crystal & case & theory & remark & shortest Ta-N bond distance [angstrom] & maximum Ta–N bond length [angstrom] & Ta–N(ads) bond length [angstrom] \\
\hline
bare cubic TaN(100), distorted & surface Ta atom (bonded to 5 N, and to N of the adsorbate; 0.5 Å below the adsorbate-free surface's top heavy atom; one of 3 alike) beside intact adsorbed benzotriazole, coverage 0.65 per nm² & r²SCAN+rVV10 & the thin slab distorts; the surface is metastable, as it has a lower form & 2.19 & 2.36 & 2.18 \\